formula	space group	system	functional	surface energy [J/m²]
Ti3MoIr2 intermetallic	Cmmm	(100) face, film thickness 10.9 Å	PET-MAD-S 1.6 (machine-learned potential)	2.7